Calculated properties

crystal & symmetry & case & method & result \\
\hline
tetragonal VTi$_2$Zr$_2$N$_5$ & I4mm, no. 107 & (110) face, 6.5 Å film & HSE06 hybrid DFT & computed band gap 0.0 eV \\
orthorhombic In$_2$AgYb & Cmcm, no. 63 & - & r2SCAN meta-GGA & volume 24 Å³ per atom \\